Computed values

With r²SCAN+rVV10, we obtain for Ba₃SbBO₃ [P6₃/mmc] a bulk modulus B_0 of 50 GPa. With r2SCAN meta-GGA, we obtain for Zr₄CuP [P4/mcc] (face: (0 0 1)) a minimum surface energy among terminations of the (001) plane of 1.57 J m⁻² and an electron work function ϕ of the (001) facet in its energetically favoured termination of 3.91 eV. Calculations on HfZr5C6 [C2/m] with r2SCAN meta-GGA yield a ρ of 7.54 g cm⁻³, a decomposition energy ΔE_d (compound minus competing phases) of 2 meV atom⁻¹, a cohesive energy of 7.72 eV atom⁻¹ and a DOS at E_F of 0.13 per eV per atom. Calculations on Fe3Ir2 [I4/mmm] with r2SCAN meta-GGA yield an average volume per atom of 13.1 Å³/atom. With r2SCAN meta-GGA, we obtain for the (112̄0) surface of Ba₂₄Zr₅RuO₃₆ [P3̄] a surface energy γ of 0.64 J m⁻². Calculations on the (010) surface of Ca₃PdGe₃ [Cmcm] with r2SCAN meta-GGA yield an adsorption energy of intact H₂ (r²SCAN) of -0.06 eV. Calculations on Lu₂CdO₄ [Fd3̄m] with HSE06 hybrid DFT yield a calculated E_g^dir of 3.83 eV and a calculated E_g^SOC of 3.80 eV. Calculations on Sc₂Nb₃Si₃ [P6₃/mcm] with r2SCAN meta-GGA yield an average volume per atom of 17.0 Å³/atom. With HSE06+D3, we obtain for MgSnF₄ [C2] a calculated E_g^dir of 4.56 eV, a calculated E_g^SOC of 4.49 eV, a ρ of 4.36 g cm⁻³ and a decomposition energy ΔE_d (compound minus competing phases) of 46 meV atom⁻¹. Calculations on ThUC₂ [R3̄m] with r2SCAN meta-GGA yield a formation energy of -0.36 eV atom⁻¹. With PBEsol with ACBN0's U's, we obtain for YCuTe2 [P2/m] a mean ACBN0 U_p of the most electronegative anion of 2.5 eV. Calculations on a neutral missing O atom in Sr₄Cu₂O₇ [P2₁/c] with r²SCAN+rVV10 yield a net moment change per monovacancy (ΔM_vac) of 0.00 Bohr magnetons.